DFT results

Formula & System & Theory & Remark & Si 2p3/2 core-level binding-energy shift relative to Si bonded to 2 H and 2 N in gaseous SiH2(NEt2)2 [eV] \\
\hline
β-Si3N4(0001) with 6.0 NH2 and 6.0 NH per nm² & Si atom (in C4H13N2Si; bonded to H and 2 N, and to N of the surface) of the adsorbed product of the step N-SiH2(NEt2)* + NH2 → N-SiH(NH2)(NEt2)* + H (earlier: SiH2(NEt2)2 binds at N-H and loses NEt2 as HNEt2), coverage 0.67 per nm² & HSE06 ΔSCF on r²SCAN+rVV10 geometries & not checked against measurements; the product may have lower forms & -1.03 \\